{"compound": "monoclinic hafnium(IV) oxide", "space_group": "P2_1/c", "system": "hydrogen interstitial complexed with tungsten at the hafnium position, spin state with total moment 0 μB for defect charge +3 and 1 μB for defect charge +2", "method": "DD-r2SCAN", "remark": "the pair isn't bound at some charges; such values missed their lab check", "E_em for electron capture at q = +3 (vertical, if radiative) [eV]": 2.66, "Franck-Condon photoionization energy for electron release from charge +2 [eV]": 4.57}
{"compound": "corundum (aluminum(III) oxide)", "system": "vacancy on the oxygen sublattice complexed with gallium at the aluminum position, spin state with total moment 1 μB for defect charge +1 and 0 μB for defect charge 0", "method": "hybrid DFT (HSE06)", "remark": "one charge is never the lowest (negative U); such energies were too low in their lab check", "E_em for electron capture at q = +1 (vertical, if radiative) [eV]": 3.06, "Franck-Condon photoionization energy for electron release from charge 0 [eV]": 6.69, "vertical PL energy, valence band hole captured by the defect at q = 0 [eV]": 1.43, "Franck-Condon photoionization energy for hole release from charge +1 [eV]": 5.05}